Simulation summary

When Ti3Ag in Pm-3m is calculated with PBE, the bulk modulus B_0 is 118 GPa.

When L12 Ni3Fe in Pm-3m is calculated with vdW-DF-C09, the bulk modulus B_0 is 223 GPa.